{"compound": "TaWMoP₃ (tantalum tungsten molybdenum phosphide)", "space_group": "P3m1", "system": "neutral H at an interstitial site, 24-atom cell, chemical potentials of the pure elements", "method": "PBEsol", "formation energy [eV]": 0.1}
{"compound": "InGa₂As₃ (indium gallium arsenide)", "space_group": "Imm2", "method": "HSE06@PBE", "calculated VBM–CBM gap [eV]": 1.0}